First-principles data

formula  case  functional  Mo restoring force (t = 14.14 fs) [eV/Å]  Mo restoring force (t = 26.44 fs) [eV/Å]  Mo restoring force (t = 43.42 fs) [eV/Å]  Mo restoring force (t = 62.4 fs) [eV/Å]  Mo restoring force (t = 80.4 fs) [eV/Å]  Mo restoring force (t = 105.36 fs) [eV/Å]
pristine Mo(100) after an uptake of 7.6 S atoms nm⁻²  recoil ejection of Mo from the surface, kick along the outward normal to the Mo atom, which has 9 Mo-Mo and 4 Mo-S bonds to the surface and lies 1.25 Å below the highest atom, 0.79 nm² cell at 0 K, one trajectory after a recoil of 8.432 eV  r2SCAN molecular dynamics  3.75  3.37  1.66  1.93  1.90  1.59